DFT results

DFT (PBE) run on Ga2InAlO6 (space group Cm) (remark: doubtful) finished: hole eff. mass (directional harmonic avg.) = 1.764 m_e
mBJ run on NbTaAs2O10 (space group Pm), keeping the TaNbV2O10 lattice (remark: doubtful) finished: hole eff. mass (directional harmonic avg.) = 2.646 m_e
rev-vdW-DF2 run on Mo3WTe8 (space group Pmm2) (remark: doubtful) finished: hole eff. mass (directional harmonic avg.) = 1.522 m_e
DFT (PBEsol) run on Pb3SnTi2O9 (space group Cmmm), at 4.5 GPa (remark: doubtful) finished: hole eff. mass (directional harmonic avg.) = 0.470 m_e
GFN1-xTB (tight binding) run on SnSi4Ge5 (space group I-4), +2% strain along [100], no Poisson relaxation finished: hole eff. mass (directional harmonic avg.) = 0.171 m_e, E(ε) − E(0) = 3.408 meV/atom, uniaxial stress (+ tensile, − compressive) = 2.255 GPa
r2SCAN meta-GGA run on SD-Li2PNO2, +1% equibiaxial strain in (010) (remark: doubtful) finished: hole eff. mass (directional harmonic avg.) = 5.226 m_e
DFT (PBE) run on YSi2VO8 (space group I-4m2), on the lattice of InSi2VO8 finished: hole eff. mass (directional harmonic avg.) = 2.330 m_e
r2SCAN meta-GGA run on SnSi5C6 (space group Cm), +2.4% (001) biaxial strain, out-of-plane dimension fixed finished: hole eff. mass (directional harmonic avg.) = 0.526 m_e
DFT (PBE) run on PtZr3S8 (space group R-3m), -1% equibiaxial strain in (11-20) finished: hole eff. mass (directional harmonic avg.) = 0.624 m_e, E(ε) − E(0) = 1.266 meV/atom, avg. in-plane stress (+ = tension) = -0.824 GPa
DFT (PBEsol) run on Sn2PbBaO6 (space group P4/mmm) (remark: doubtful) finished: hole eff. mass (directional harmonic avg.) = 1.410 m_e
r2SCAN+D3(BJ) run on SnO2 (space group Fd-3m) (remark: doubtful) finished: hole eff. mass (directional harmonic avg.) = 3.187 m_e
DFT (PBE) run on Bi2LuO4Cl (space group P4/mmm) finished: hole eff. mass (directional harmonic avg.) = 0.870 m_e, G_Hill = 34.71 GPa, Young's modulus (Voigt–Reuss–Hill average) = 89.05 GPa, single-crystal elastic constant C11 = 162.8 GPa, single-crystal elastic constant C12 = 88.27 GPa
r2SCAN+rVV10 run on PbSiN2 (space group P3m1) finished: hole eff. mass (directional harmonic avg.) = 0.458 m_e
GLLB-SC run on GaAlN2 (space group P3m1), -3% biaxial strain in the (0001) plane finished: hole eff. mass (directional harmonic avg.) = 0.712 m_e
r2SCAN+rVV10 run on Sn2GeSiO8 (space group Pm), +0.5% biaxial strain in the (001) plane finished: hole eff. mass (directional harmonic avg.) = 1.570 m_e
DFT (PBEsol) run on GaCu2ScO4 (space group C2/m) (remark: doubtful) finished: hole eff. mass (directional harmonic avg.) = 4.234 m_e
GLLB-SC run on Al3Ga3AsP5 (space group P1), at p = 1 GPa finished: hole eff. mass (directional harmonic avg.) = 0.300 m_e
DFT (PBEsol) run on Hf2ScKO6 (space group Pmm2), keeping the KScTi2O6 lattice (remark: doubtful) finished: hole eff. mass (directional harmonic avg.) = 2.050 m_e
r2SCAN meta-GGA run on TiHfSrBaO6 (space group P4/nmm), -2.25% equibiaxial strain in (001) (remark: doubtful) finished: hole eff. mass (directional harmonic avg.) = 1.409 m_e
GLLB-SC run on Li2CuTeS3I (space group Cm), -1% biaxial strain in the (010) plane finished: hole eff. mass (directional harmonic avg.) = 0.642 m_e
RPBE run on Y2La4O9 (space group C2/m), -2.25% (100) biaxial strain, out-of-plane dimension fixed finished: hole eff. mass (directional harmonic avg.) = 1.624 m_e
DFT (PBEsol) run on Cd3SeTe2 (space group I-4m2), -3.6% uniaxial deformation along [100] finished: hole eff. mass (directional harmonic avg.) = 0.102 m_e, E(ε) − E(0) = 5.892 meV/atom, uniaxial stress (+ tensile, − compressive) = -1.560 GPa
r2SCAN meta-GGA run on Na3F2Cl (space group C2/c) (remark: doubtful) finished: hole eff. mass (directional harmonic avg.) = 2.801 m_e
DFT (PBEsol) run on TiSi2O6 (space group C222), +1.5% (001) biaxial strain, out-of-plane dimension fixed finished: hole eff. mass (directional harmonic avg.) = 2.270 m_e, E(ε) − E(0) = 4.538 meV/atom, avg. in-plane stress (+ = tension) = 3.351 GPa
DFT (PBE) run on SiGeN2O (space group Cc), -1% uniaxial strain along [100] (remark: doubtful) finished: hole eff. mass (directional harmonic avg.) = 8.001 m_e
DFT (PBE) run on Ti2ZrHfO8 (space group Pmmm), +2% (001) biaxial strain, out-of-plane dimension fixed finished: hole eff. mass (directional harmonic avg.) = 2.491 m_e, E(ε) − E(0) = 15.86 meV/atom, avg. in-plane stress (+ = tension) = 10.20 GPa
PBEsol+D3(BJ) run on Cd3Mg3SeTe5 (space group P3m1), +4.5% [11-20]/[1-100] shear strain finished: hole eff. mass (directional harmonic avg.) = 0.276 m_e
GFN1-xTB (tight binding) run on WMo3S8 (space group P63/mmc) (remark: doubtful: it relaxed to a cell whose proportions differ from the given one's by over 8%) finished: hole eff. mass (directional harmonic avg.) = 0.920 m_e, G_Hill = 27.83 GPa, Young's modulus (Voigt–Reuss–Hill average) = 71.51 GPa, highest Γ-point phonon frequency of the simulation cell = 421.9 1/cm, energy relative to the Pmm2 ordering = -0.285 meV/atom, Poisson's ratio νH in the Hill approximation = 0.285
r2SCAN+D4 run on Na2SO4-V (remark: doubtful) finished: hole eff. mass (directional harmonic avg.) = 3.958 m_e
RPBE run on ZrSi2O6 (space group C2), -1% uniaxial deformation along [100] finished: hole eff. mass (directional harmonic avg.) = 4.259 m_e, E(ε) − E(0) = 0.320 meV/atom, uniaxial stress (+ tensile, − compressive) = -0.619 GPa
DFT (PBEsol) run on Al2Ga3InAs6 (space group P3m1), +0.5% equibiaxial strain in (11-20) (remark: doubtful: the gap is so narrow that the bands may be inverted) finished: hole eff. mass (directional harmonic avg.) = 0.110 m_e
DFT-LDA run on In3Y2BN6 (space group Cm) finished: hole eff. mass (directional harmonic avg.) = 1.163 m_e